Ge2TeS3 (No. 5), +1% uniaxial strain along [010] / HSEsol / strong-absorption edge at α = 10 × 10⁴ cm⁻¹: 3.108 eV / R(589 nm): 21.01 % / n(589 nm): 2.692 / imaginary refractive index (589 nm): 0.000 / n(193 nm): 2.026 / imaginary refractive index (193 nm): 1.846
C5N4 (No. 161) / r2SCAN+D3(BJ) / volume per atom: 14 Å^3/atom
zinc antimonate (No. 12) / HSE06 / me*: 0.26 m0
Sr2SnTe3 (No. 164) / PBEsol / θD from the mean sound velocity: 206.1 K
Cs4Au2AsP (Amm2), -2.4% uniaxial strain along [100] / HSE06 / longest As bond length in the first coordination shell: 2.512 Å
Cu2CaSiS3Se (Cm) / PBEsol / transverse wave speed cT in a polycrystalline solid: 2.204 km s⁻¹ / θD from the mean sound velocity: 272.5 K
K2CaSnSe4 (No. 10) / WC (remark: doubtful: it includes the strain energy of another functional's geometry) / formation energy: -1.1 eV per atom
TiZnGa (No. 194) / r2SCAN / density of electronic states g(E) within roughly 0.2 eV on either side of the Fermi level: 0.440 states/eV per atom / Hill-averaged shear modulus GH: 87.49 GPa / Young's modulus (Voigt–Reuss–Hill average): 212.3 GPa / C11: 248.6 GPa / C12: 78.69 GPa / C13: 65.32 GPa